Relaxed structures from a DFT study of chd adsorbed on Ru(0001) precovered with 2.5 acac per nm²

They can include metastable forms and reference structures, such as a clean host or a free molecule. Learned potentials proposed many of the starting structures, and made any amorphous part.

A slab (C26H36O8Ru100), relaxed in rev-vdW-DF2 with the first 50 atoms held:
170
Lattice="13.5531 0 0 -6.7765 11.7373 0 0 0 25" pbc="T T F"
Ru 0 1.565 6
Ru 2.711 1.565 6
Ru 5.421 1.565 6
Ru 8.132 1.565 6
Ru 10.842 1.565 6
Ru -1.355 3.912 6
Ru 1.355 3.912 6
Ru 4.066 3.912 6
Ru 6.777 3.912 6
Ru 9.487 3.912 6
Ru -2.711 6.26 6
Ru 0 6.26 6
Ru 2.711 6.26 6
Ru 5.421 6.26 6
Ru 8.132 6.26 6
Ru -4.066 8.607 6
Ru -1.355 8.607 6
Ru 1.355 8.607 6
Ru 4.066 8.607 6
Ru 6.776 8.607 6
Ru -5.421 10.955 6
Ru -2.711 10.955 6
Ru 0 10.955 6
Ru 2.711 10.955 6
Ru 5.421 10.955 6
Ru 1.355 0.782 8.138
Ru 4.066 0.782 8.138
Ru 6.777 0.782 8.138
Ru 9.487 0.782 8.138
Ru 12.198 0.782 8.138
Ru 0 3.13 8.138
Ru 2.711 3.13 8.138
Ru 5.421 3.13 8.138
Ru 8.132 3.13 8.138
Ru 10.843 3.13 8.138
Ru -1.355 5.477 8.138
Ru 1.355 5.477 8.138
Ru 4.066 5.477 8.138
Ru 6.777 5.477 8.138
Ru 9.487 5.477 8.138
Ru -2.711 7.825 8.138
Ru 0 7.825 8.138
Ru 2.711 7.825 8.138
Ru 5.421 7.825 8.138
Ru 8.132 7.825 8.138
Ru -4.066 10.172 8.138
Ru -1.355 10.172 8.138
Ru 1.355 10.172 8.138
Ru 4.066 10.172 8.138
Ru 6.777 10.172 8.138
Ru 6.784 3.904 10.243
Ru -4.068 8.599 10.25
Ru 0.02 1.55 10.283
Ru 2.71 1.554 10.295
Ru 5.418 1.554 10.275
Ru 8.129 1.561 10.269
Ru 10.845 1.56 10.257
Ru -1.347 3.919 10.271
Ru 1.354 3.908 10.299
Ru 4.072 3.89 10.257
Ru 9.501 3.913 10.27
Ru -2.719 6.264 10.272
Ru -0.005 6.268 10.275
Ru 2.7 6.261 10.278
Ru 5.415 6.262 10.265
Ru 8.129 6.258 10.28
Ru -1.358 8.613 10.277
Ru 1.359 8.61 10.291
Ru 4.066 8.607 10.284
Ru 6.781 8.6 10.271
Ru -0.001 10.947 10.281
Ru 2.71 10.947 10.269
Ru 5.418 10.95 10.29
Ru -5.408 10.955 10.296
Ru -2.725 10.955 10.273
Ru 4.062 0.764 12.318
Ru 9.511 0.773 12.32
Ru 12.2 0.772 12.304
Ru -0.019 3.107 12.314
Ru 8.156 3.15 12.335
Ru 10.881 3.125 12.311
Ru 2.747 3.171 12.349
Ru 4.033 5.437 12.308
Ru 6.76 5.44 12.32
Ru 9.489 5.442 12.297
Ru 5.418 7.838 12.318
Ru -2.726 7.86 12.308
Ru -0.024 7.852 12.342
Ru 4.094 10.137 12.325
Ru -1.386 10.184 12.315
Ru 6.756 10.156 12.326
Ru 1.366 0.811 12.407
Ru 6.774 0.774 12.355
Ru 5.447 3.098 12.406
Ru -1.399 5.494 12.381
Ru 1.334 5.482 12.367
Ru 8.094 7.722 12.45
Ru 2.738 7.814 12.37
Ru 1.366 10.168 12.397
Ru -4.07 10.136 12.472
O 12.117 2.406 14.011
O 3.573 4.263 14.115
H -2.009 5.297 14.14
C 5.98 4.097 14.276
H 5.9 5.23 14.265
H 6.83 10.424 14.273
O 9.74 0.564 14.388
O 6.98 0.69 14.434
O 8.171 3.224 14.449
C 4.67 3.48 14.387
C 0.053 6.356 14.415
C 9.154 7.563 14.387
O -0.029 7.671 14.405
O 2.867 7.52 14.486
C -3.749 8.867 14.461
O 1.258 1.163 14.553
C 1.337 5.681 14.584
H -3.787 6.675 14.592
C 7.729 7.468 14.588
C -4.539 10.063 14.599
C 1.52 10.403 14.618
C 0.282 11.139 14.62
C 2.788 11.074 14.74
H -2.708 8.884 14.788
H -1.843 10.851 14.835
C -1.165 5.613 14.885
H 7.393 6.466 14.872
H 3.509 1.809 15.02
C 7.14 3.616 15.043
H 1.263 4.689 15.039
H 1.465 9.393 15.033
C 7.557 9.961 15.022
H -4.011 10.924 15.013
C 2.46 6.467 15.056
C 4.404 2.357 15.348
C 12.082 2.389 15.324
H 5.977 8.508 15.303
C -0.905 10.514 15.31
H 5.255 1.665 15.389
H 10.419 3.74 15.404
H -0.891 4.684 15.394
C 7.074 8.562 15.393
H -0.839 9.421 15.351
H 4.838 10.863 15.361
H 3.844 9.357 15.529
H -1.728 6.278 15.56
C 3.851 10.452 15.609
C 0.837 1.39 15.726
H 10.06 2.108 15.916
H 7.379 10.637 15.876
C 10.83 2.892 15.972
C -0.419 1.937 16.106
H 4.237 6.19 16.228
C 3.146 6.1 16.346
H -0.913 10.91 16.345
H 4.211 2.762 16.362
C 7.151 3.631 16.545
H 7.314 8.378 16.463
H 2.597 0.436 16.588
H 2.886 5.087 16.675
H 3.62 10.723 16.659
C 1.754 1.063 16.898
H 7.069 2.594 16.913
H 8.108 4.033 16.908
H 11.004 3.175 17.019
H 6.318 4.215 16.956
H 2.835 6.82 17.125
H -0.58 2.013 17.183
H 2.157 1.993 17.33
H 1.194 0.552 17.695

A slab (C26H36O8Ru100), relaxed in rev-vdW-DF2 with the first 50 atoms held:
170
Lattice="13.5531 0 0 -6.7765 11.7373 0 0 0 25" pbc="T T F"
Ru 0 1.565 6
Ru 2.711 1.565 6
Ru 5.421 1.565 6
Ru 8.132 1.565 6
Ru 10.842 1.565 6
Ru -1.355 3.912 6
Ru 1.355 3.912 6
Ru 4.066 3.912 6
Ru 6.777 3.912 6
Ru 9.487 3.912 6
Ru -2.711 6.26 6
Ru 0 6.26 6
Ru 2.711 6.26 6
Ru 5.421 6.26 6
Ru 8.132 6.26 6
Ru -4.066 8.607 6
Ru -1.355 8.607 6
Ru 1.355 8.607 6
Ru 4.066 8.607 6
Ru 6.776 8.607 6
Ru -5.421 10.955 6
Ru -2.711 10.955 6
Ru 0 10.955 6
Ru 2.711 10.955 6
Ru 5.421 10.955 6
Ru 1.355 0.782 8.138
Ru 4.066 0.782 8.138
Ru 6.777 0.782 8.138
Ru 9.487 0.782 8.138
Ru 12.198 0.782 8.138
Ru 0 3.13 8.138
Ru 2.711 3.13 8.138
Ru 5.421 3.13 8.138
Ru 8.132 3.13 8.138
Ru 10.843 3.13 8.138
Ru -1.355 5.477 8.138
Ru 1.355 5.477 8.138
Ru 4.066 5.477 8.138
Ru 6.777 5.477 8.138
Ru 9.487 5.477 8.138
Ru -2.711 7.825 8.138
Ru 0 7.825 8.138
Ru 2.711 7.825 8.138
Ru 5.421 7.825 8.138
Ru 8.132 7.825 8.138
Ru -4.066 10.172 8.138
Ru -1.355 10.172 8.138
Ru 1.355 10.172 8.138
Ru 4.066 10.172 8.138
Ru 6.777 10.172 8.138
Ru 6.783 3.903 10.243
Ru -4.068 8.599 10.249
Ru 0.02 1.55 10.283
Ru 2.709 1.554 10.295
Ru 5.418 1.554 10.275
Ru 8.129 1.56 10.269
Ru 10.845 1.56 10.257
Ru -1.348 3.919 10.271
Ru 1.354 3.908 10.299
Ru 4.072 3.89 10.257
Ru 9.5 3.913 10.27
Ru -2.719 6.264 10.272
Ru -0.005 6.268 10.275
Ru 2.7 6.261 10.278
Ru 5.415 6.262 10.265
Ru 8.129 6.258 10.281
Ru -1.358 8.613 10.277
Ru 1.359 8.61 10.291
Ru 4.066 8.607 10.283
Ru 6.781 8.6 10.271
Ru -0.001 10.947 10.281
Ru 2.711 10.947 10.27
Ru 5.418 10.95 10.29
Ru -5.408 10.955 10.295
Ru -2.726 10.955 10.273
Ru 4.061 0.763 12.319
Ru 9.511 0.773 12.32
Ru 12.2 0.773 12.304
Ru -0.019 3.107 12.314
Ru 10.88 3.125 12.311
Ru 2.746 3.172 12.349
Ru 8.156 3.151 12.335
Ru 4.034 5.437 12.308
Ru 6.76 5.439 12.32
Ru 9.488 5.442 12.297
Ru 5.418 7.837 12.318
Ru -2.726 7.86 12.308
Ru -0.025 7.852 12.342
Ru 4.095 10.137 12.325
Ru -1.387 10.184 12.314
Ru 6.756 10.156 12.326
Ru 1.365 0.811 12.407
Ru 6.773 0.773 12.355
Ru 5.446 3.097 12.407
Ru -1.399 5.494 12.381
Ru 1.334 5.483 12.367
Ru 8.094 7.722 12.449
Ru 2.737 7.814 12.37
Ru 1.366 10.168 12.397
Ru -4.07 10.136 12.473
O 12.113 2.406 14.011
O 3.571 4.266 14.114
H -2.01 5.299 14.14
C 5.976 4.084 14.282
H 5.91 5.218 14.264
H 6.823 10.419 14.272
O 9.728 0.57 14.389
O 6.971 0.691 14.435
O 8.17 3.222 14.447
C 4.663 3.478 14.39
C 0.052 6.357 14.416
C 9.153 7.563 14.387
O -0.031 7.672 14.405
O 2.865 7.521 14.485
C -3.752 8.868 14.461
O 1.249 1.161 14.553
C 1.336 5.682 14.584
H -3.786 6.676 14.592
C 7.729 7.465 14.587
C -4.544 10.062 14.599
C 1.513 10.405 14.618
C 0.275 11.141 14.626
C 2.781 11.077 14.733
H -2.711 8.887 14.788
C -1.165 5.613 14.884
H 7.394 6.461 14.87
H -1.849 10.854 14.852
H 3.487 1.813 15.013
C 7.134 3.594 15.045
H 1.262 4.691 15.04
H 1.461 9.395 15.031
C 7.551 9.957 15.021
H -4.019 10.924 15.014
C 2.459 6.469 15.057
C 4.385 2.353 15.346
C 12.076 2.39 15.324
H 5.973 8.501 15.301
C -0.909 10.515 15.321
H 4.837 10.861 15.336
H 5.231 1.655 15.387
H 10.415 3.743 15.401
H -0.892 4.683 15.391
C 7.071 8.557 15.392
H -0.843 9.422 15.356
H 3.841 9.357 15.513
H -1.728 6.277 15.561
C 3.851 10.452 15.593
C 0.828 1.385 15.726
H 10.056 2.114 15.921
H 7.371 10.633 15.874
C 10.826 2.898 15.972
C -0.426 1.934 16.107
H 4.238 6.186 16.223
C 3.147 6.103 16.346
H 4.192 2.756 16.36
H -0.909 10.906 16.357
C 7.139 3.576 16.547
H 7.31 8.374 16.462
H 2.59 0.432 16.587
H 3.631 10.725 16.644
H 2.883 5.092 16.678
C 1.744 1.053 16.899
H 7.058 2.53 16.892
H 8.095 3.971 16.922
H 11.002 3.185 17.017
H 6.304 4.15 16.968
H 2.842 6.826 17.123
H -0.587 2.01 17.183
H 2.141 1.982 17.339
H 1.183 0.534 17.69

A slab (C26H36O8Ru100), relaxed in rev-vdW-DF2 with the first 50 atoms held:
170
Lattice="13.5531 0 0 -6.7765 11.7373 0 0 0 25" pbc="T T F"
Ru 0 1.565 6
Ru 2.711 1.565 6
Ru 5.421 1.565 6
Ru 8.132 1.565 6
Ru 10.842 1.565 6
Ru -1.355 3.912 6
Ru 1.355 3.912 6
Ru 4.066 3.912 6
Ru 6.777 3.912 6
Ru 9.487 3.912 6
Ru -2.711 6.26 6
Ru 0 6.26 6
Ru 2.711 6.26 6
Ru 5.421 6.26 6
Ru 8.132 6.26 6
Ru -4.066 8.607 6
Ru -1.355 8.607 6
Ru 1.355 8.607 6
Ru 4.066 8.607 6
Ru 6.776 8.607 6
Ru -5.421 10.955 6
Ru -2.711 10.955 6
Ru 0 10.955 6
Ru 2.711 10.955 6
Ru 5.421 10.955 6
Ru 1.355 0.782 8.138
Ru 4.066 0.782 8.138
Ru 6.777 0.782 8.138
Ru 9.487 0.782 8.138
Ru 12.198 0.782 8.138
Ru 0 3.13 8.138
Ru 2.711 3.13 8.138
Ru 5.421 3.13 8.138
Ru 8.132 3.13 8.138
Ru 10.843 3.13 8.138
Ru -1.355 5.477 8.138
Ru 1.355 5.477 8.138
Ru 4.066 5.477 8.138
Ru 6.777 5.477 8.138
Ru 9.487 5.477 8.138
Ru -2.711 7.825 8.138
Ru 0 7.825 8.138
Ru 2.711 7.825 8.138
Ru 5.421 7.825 8.138
Ru 8.132 7.825 8.138
Ru -4.066 10.172 8.138
Ru -1.355 10.172 8.138
Ru 1.355 10.172 8.138
Ru 4.066 10.172 8.138
Ru 6.777 10.172 8.138
Ru 5.423 6.25 10.247
Ru 0.012 10.959 10.246
Ru 0.01 1.568 10.286
Ru 2.709 1.566 10.273
Ru 5.423 1.568 10.268
Ru 8.141 1.568 10.286
Ru 10.841 1.566 10.283
Ru -1.358 3.909 10.272
Ru 1.362 3.899 10.274
Ru 4.061 3.907 10.287
Ru 6.777 3.916 10.28
Ru 9.481 3.913 10.283
Ru -2.702 6.253 10.264
Ru -0.001 6.265 10.273
Ru 2.71 6.251 10.258
Ru 8.113 6.26 10.263
Ru -4.07 8.62 10.272
Ru -1.361 8.618 10.263
Ru 1.336 8.609 10.276
Ru 4.078 8.612 10.269
Ru 6.772 8.61 10.279
Ru -2.712 10.944 10.303
Ru 5.415 10.947 10.288
Ru -5.421 10.963 10.289
Ru 2.723 10.964 10.306
Ru 4.106 0.797 12.319
Ru 6.755 0.788 12.299
Ru 5.436 3.117 12.306
Ru 0.001 3.164 12.341
Ru 10.836 3.166 12.341
Ru -1.348 5.458 12.294
Ru 1.369 5.48 12.298
Ru 4.059 5.491 12.318
Ru 9.488 5.513 12.318
Ru -2.696 7.806 12.295
Ru 2.68 7.8 12.277
Ru 8.151 7.803 12.312
Ru 1.347 10.178 12.338
Ru 6.781 10.169 12.305
Ru 12.216 0.749 12.363
Ru 1.367 0.801 12.363
Ru 9.474 0.789 12.412
Ru 8.103 3.132 12.359
Ru 6.738 5.49 12.364
Ru -0.005 7.763 12.436
Ru 5.394 7.839 12.431
Ru -4.096 10.146 12.37
Ru 4.059 10.118 12.373
Ru -1.334 10.203 12.429
Ru 2.753 3.155 12.489
O 9.191 6.829 14.055
H 1.966 9.934 14.133
H 12.852 0.892 14.151
C 4.643 7.091 14.333
C -1.213 8.194 14.342
O 1.642 1.125 14.38
C 10.711 1.681 14.387
C 2.651 2.013 14.404
O 10.818 2.994 14.374
O 0.025 3.539 14.449
C 5.044 8.565 14.404
O 4.045 9.479 14.375
O -4.416 9.714 14.428
O 7.931 2.931 14.473
O 6.532 5.621 14.489
H -2.1 7.572 14.531
C -1.391 9.637 14.501
C -0.241 10.483 14.48
H 4.259 0.535 14.553
C 9.403 1.049 14.609
C 2.399 3.453 14.638
H 3.578 7.004 14.611
C 0.078 7.598 14.595
C 11.918 0.894 14.834
H -0.402 11.51 14.825
H 0.054 6.545 14.892
C 1.098 9.894 14.876
H -2.318 10.006 14.929
C 5.48 6.096 15.004
H 9.502 0.103 15.144
C 3.913 1.47 15.056
C 8.342 1.912 15.092
H 4.735 2.199 15.053
C 1.079 3.835 15.076
H 6.579 9.914 15.069
H 4.897 11.602 15.113
H 3.213 3.956 15.169
C 9.335 6.842 15.354
H 2.046 8.041 15.411
H 6.937 8.192 15.383
C 1.028 8.459 15.389
C 6.141 8.944 15.358
H 10.441 5.02 15.525
C -4.412 9.352 15.645
H 12.385 1.445 15.671
H 1.529 10.531 15.666
H 8.709 4.852 15.76
C 9.564 5.508 15.986
H 3.675 1.174 16.097
C -4.253 8.016 16.105
H -5.017 11.329 16.211
C 0.93 4.534 16.403
H 1.577 5.425 16.447
C 5.15 5.672 16.41
H 0.673 8.486 16.443
H 5.717 9.057 16.377
C 7.753 1.666 16.457
H 6.765 2.138 16.543
H 5.477 4.638 16.591
H -0.115 4.827 16.568
H 4.078 5.782 16.628
H 7.682 0.594 16.689
C -4.596 10.435 16.689
H 9.71 5.587 17.072
H 5.697 6.329 17.111
H -3.618 10.7 17.128
H 8.422 2.116 17.212
H 1.254 3.861 17.215
H -4.198 7.89 17.188
H -5.241 10.093 17.512

A slab (C26H36O8Ru100), relaxed in rev-vdW-DF2 with the first 50 atoms held:
170
Lattice="13.5531 0 0 -6.7765 11.7373 0 0 0 25" pbc="T T F"
Ru 0 1.565 6
Ru 2.711 1.565 6
Ru 5.421 1.565 6
Ru 8.132 1.565 6
Ru 10.842 1.565 6
Ru -1.355 3.912 6
Ru 1.355 3.912 6
Ru 4.066 3.912 6
Ru 6.777 3.912 6
Ru 9.487 3.912 6
Ru -2.711 6.26 6
Ru 0 6.26 6
Ru 2.711 6.26 6
Ru 5.421 6.26 6
Ru 8.132 6.26 6
Ru -4.066 8.607 6
Ru -1.355 8.607 6
Ru 1.355 8.607 6
Ru 4.066 8.607 6
Ru 6.776 8.607 6
Ru -5.421 10.955 6
Ru -2.711 10.955 6
Ru 0 10.955 6
Ru 2.711 10.955 6
Ru 5.421 10.955 6
Ru 1.355 0.782 8.138
Ru 4.066 0.782 8.138
Ru 6.777 0.782 8.138
Ru 9.487 0.782 8.138
Ru 12.198 0.782 8.138
Ru 0 3.13 8.138
Ru 2.711 3.13 8.138
Ru 5.421 3.13 8.138
Ru 8.132 3.13 8.138
Ru 10.843 3.13 8.138
Ru -1.355 5.477 8.138
Ru 1.355 5.477 8.138
Ru 4.066 5.477 8.138
Ru 6.777 5.477 8.138
Ru 9.487 5.477 8.138
Ru -2.711 7.825 8.138
Ru 0 7.825 8.138
Ru 2.711 7.825 8.138
Ru 5.421 7.825 8.138
Ru 8.132 7.825 8.138
Ru -4.066 10.172 8.138
Ru -1.355 10.172 8.138
Ru 1.355 10.172 8.138
Ru 4.066 10.172 8.138
Ru 6.777 10.172 8.138
Ru 0 10.963 10.24
Ru 0.008 1.57 10.289
Ru 2.707 1.571 10.276
Ru 5.421 1.569 10.266
Ru 8.14 1.563 10.285
Ru 10.843 1.563 10.282
Ru -1.359 3.907 10.271
Ru 1.363 3.903 10.279
Ru 4.058 3.907 10.284
Ru 6.775 3.913 10.271
Ru 9.48 3.913 10.279
Ru 5.418 6.245 10.251
Ru -2.706 6.254 10.265
Ru 0.002 6.27 10.275
Ru 2.705 6.259 10.274
Ru 8.124 6.26 10.279
Ru -4.068 8.613 10.254
Ru -1.366 8.622 10.26
Ru 1.332 8.604 10.277
Ru 4.085 8.611 10.26
Ru 6.773 8.6 10.274
Ru -5.425 10.963 10.275
Ru -2.71 10.951 10.301
Ru 2.724 10.964 10.3
Ru 5.415 10.952 10.294
Ru 4.101 0.802 12.321
Ru 6.75 0.785 12.297
Ru 5.432 3.121 12.305
Ru 8.098 3.12 12.346
Ru -0.003 3.168 12.344
Ru 10.83 3.155 12.334
Ru -1.334 5.455 12.285
Ru 1.362 5.49 12.308
Ru 4.056 5.49 12.347
Ru 9.498 5.497 12.335
Ru -2.696 7.813 12.3
Ru 2.7 7.87 12.314
Ru 8.159 7.852 12.318
Ru -4.089 10.157 12.324
Ru 1.326 10.19 12.303
Ru 6.763 10.177 12.3
Ru 12.209 0.743 12.365
Ru 1.357 0.789 12.365
Ru 9.474 0.774 12.419
Ru 6.771 5.481 12.352
Ru -0.017 7.776 12.429
Ru 5.434 7.801 12.429
Ru 4.05 10.115 12.364
Ru 2.749 3.153 12.504
Ru -1.346 10.215 12.484
O 3.516 8.887 14.136
H 12.794 0.915 14.21
C 4.695 6.761 14.241
O -4.836 8.851 14.176
H 1.656 9.984 14.245
H 3.632 6.394 14.342
C -1.398 8.124 14.286
O 1.597 1.105 14.389
C 10.647 1.67 14.393
C 2.613 1.987 14.421
O 10.752 2.985 14.362
O 9.497 5.977 14.354
H -2.268 7.445 14.419
C 4.713 8.244 14.37
H 4.198 0.497 14.541
O 7.876 2.904 14.451
O 0.005 3.551 14.452
O 6.697 5.508 14.486
C -1.647 9.548 14.509
C 9.345 1.026 14.618
C -0.095 7.566 14.586
C -0.534 10.441 14.588
C 2.376 3.424 14.658
C 11.864 0.921 14.882
H -0.101 6.504 14.851
H -2.622 9.85 14.888
C 5.649 5.956 15.013
C 0.82 9.887 14.998
H -0.745 11.441 14.975
C 3.86 1.418 15.072
C 8.271 1.885 15.079
H 4.692 2.135 15.1
C 1.062 3.84 15.078
H 5.894 9.885 15.126
H 9.432 0.078 15.156
H 3.194 3.917 15.195
H 4.856 11.634 15.186
C 5.559 8.885 15.439
H 1.807 8.04 15.509
C 0.78 8.43 15.458
C -4.693 8.714 15.459
C 9.31 6.208 15.585
H 6.45 8.279 15.647
H -4.897 10.859 15.606
H 12.291 1.495 15.725
H 1.221 10.505 15.822
H 3.603 1.09 16.099
C 9.066 7.5 16.125
H 10.226 4.38 16.224
C -4.796 9.987 16.269
C 7.658 1.638 16.434
H 8.47 4.441 16.399
C 0.926 4.582 16.383
H 1.577 5.472 16.388
H 4.971 8.987 16.373
H -0.115 4.885 16.548
C 9.391 5.031 16.525
C 5.388 5.626 16.457
H 0.365 8.409 16.49
H 7.431 0.574 16.59
H 6.744 2.235 16.555
H 5.232 4.539 16.564
H 4.512 6.157 16.85
H -5.683 9.943 16.923
H -3.919 10.114 16.923
H 6.276 5.885 17.057
H 8.382 1.929 17.215
H 1.257 3.937 17.215
H 9.07 7.566 17.215
H 9.489 5.34 17.575

A slab (C26H36O8Ru100), relaxed in rev-vdW-DF2 with the first 50 atoms held:
170
Lattice="13.5531 0 0 -6.7765 11.7373 0 0 0 25" pbc="T T F"
Ru 0 1.565 6
Ru 2.711 1.565 6
Ru 5.421 1.565 6
Ru 8.132 1.565 6
Ru 10.842 1.565 6
Ru -1.355 3.912 6
Ru 1.355 3.912 6
Ru 4.066 3.912 6
Ru 6.777 3.912 6
Ru 9.487 3.912 6
Ru -2.711 6.26 6
Ru 0 6.26 6
Ru 2.711 6.26 6
Ru 5.421 6.26 6
Ru 8.132 6.26 6
Ru -4.066 8.607 6
Ru -1.355 8.607 6
Ru 1.355 8.607 6
Ru 4.066 8.607 6
Ru 6.776 8.607 6
Ru -5.421 10.955 6
Ru -2.711 10.955 6
Ru 0 10.955 6
Ru 2.711 10.955 6
Ru 5.421 10.955 6
Ru 1.355 0.782 8.138
Ru 4.066 0.782 8.138
Ru 6.777 0.782 8.138
Ru 9.487 0.782 8.138
Ru 12.198 0.782 8.138
Ru 0 3.13 8.138
Ru 2.711 3.13 8.138
Ru 5.421 3.13 8.138
Ru 8.132 3.13 8.138
Ru 10.843 3.13 8.138
Ru -1.355 5.477 8.138
Ru 1.355 5.477 8.138
Ru 4.066 5.477 8.138
Ru 6.777 5.477 8.138
Ru 9.487 5.477 8.138
Ru -2.711 7.825 8.138
Ru 0 7.825 8.138
Ru 2.711 7.825 8.138
Ru 5.421 7.825 8.138
Ru 8.132 7.825 8.138
Ru -4.066 10.172 8.138
Ru -1.355 10.172 8.138
Ru 1.355 10.172 8.138
Ru 4.066 10.172 8.138
Ru 6.777 10.172 8.138
Ru 0.015 1.577 10.248
Ru 9.472 3.907 10.25
Ru 2.714 1.57 10.276
Ru 5.422 1.575 10.275
Ru 8.124 1.569 10.285
Ru 10.847 1.561 10.256
Ru -1.349 3.898 10.263
Ru 1.357 3.922 10.319
Ru 4.066 3.897 10.27
Ru 6.794 3.915 10.283
Ru -2.717 6.268 10.265
Ru 0.002 6.26 10.263
Ru 2.713 6.265 10.262
Ru 5.427 6.262 10.273
Ru 8.129 6.26 10.27
Ru -4.051 8.601 10.264
Ru -1.363 8.623 10.274
Ru 1.364 8.618 10.262
Ru 4.071 8.614 10.294
Ru 6.766 8.607 10.266
Ru -5.428 10.968 10.273
Ru -2.713 10.961 10.295
Ru -0.003 10.954 10.278
Ru 2.712 10.954 10.295
Ru 5.42 10.96 10.296
Ru 1.383 0.775 12.311
Ru 4.058 0.772 12.32
Ru 6.784 0.802 12.32
Ru 9.492 0.802 12.309
Ru 10.829 3.156 12.28
Ru -1.33 5.48 12.289
Ru 1.352 5.517 12.346
Ru 4.086 5.469 12.311
Ru 6.788 5.48 12.321
Ru -0.001 7.832 12.32
Ru 2.679 7.789 12.327
Ru 8.116 7.826 12.284
Ru -4.097 10.184 12.33
Ru 6.814 10.169 12.302
Ru 12.18 0.777 12.425
Ru -0.055 3.123 12.377
Ru 5.449 3.102 12.408
Ru 8.173 3.132 12.405
Ru 9.506 5.496 12.4
Ru -2.709 7.781 12.385
Ru 5.439 7.832 12.367
Ru -1.361 10.193 12.368
Ru 1.335 10.191 12.404
Ru 4.067 10.186 12.379
Ru 2.704 3.132 12.465
H 2.733 2.108 13.922
O -5.421 9.476 14.019
C 10.42 4.87 14.238
O 1.865 7.218 14.151
C 11.398 0.941 14.418
C -0.765 1.452 14.427
O -0.529 2.782 14.377
C 2.85 4.392 14.428
C 5.322 4.611 14.358
C 4.027 5.244 14.432
C 9.704 6.221 14.407
O -3.096 7.327 14.373
O 5.69 7.944 14.449
C 0.723 7.996 14.36
O -1.159 10.268 14.425
O 8.694 3.222 14.539
H -2.061 4.993 14.505
H 6.205 5.259 14.521
C 1.095 9.433 14.498
O 4.152 10.336 14.512
H 10.661 1.725 14.638
C 5.464 3.19 14.581
C 0.134 10.47 14.62
H 1.264 0.717 14.723
H 6.822 0.895 14.74
H 1.914 4.884 14.711
C 2.957 2.967 14.805
H 3.934 6.26 14.81
H 6.458 2.897 14.932
C 9.764 3.779 14.954
H 2.074 9.615 14.959
H 7.825 7.002 15.09
C 4.286 11.429 15.118
C 0.266 0.68 15.204
C 7.257 0.038 15.291
H 4.413 1.429 15.282
C 4.322 2.529 15.33
H -0.331 6.349 15.274
C -5.429 9.493 15.331
H 6.761 11.365 15.307
H 8.339 0.198 15.376
H 2.111 2.675 15.445
C 8.58 6.283 15.413
C -0.146 7.419 15.457
H -1.11 7.937 15.514
H -3.864 10.942 15.489
H 8.086 5.315 15.557
C 5.883 8.356 15.635
H -3.367 9.276 15.743
C -4.174 9.996 15.964
C 7.03 9.065 16.083
H 0.372 1.122 16.215
H 3.845 8.075 16.245
H 6.796 0.047 16.298
H 11.338 3.246 16.318
C 10.257 3.463 16.338
H 4.381 2.813 16.404
H 8.986 6.629 16.383
H 0.384 7.518 16.426
C 4.104 11.429 16.611
C 4.853 7.943 16.664
H 9.697 2.626 16.773
H 4.976 6.87 16.892
H 3.399 10.646 16.921
H 10.549 0.671 16.977
H 10.12 4.353 16.976
H -4.273 10.125 17.05
H 5.08 11.215 17.084
H 7.113 9.207 17.162
H 4.949 8.506 17.601
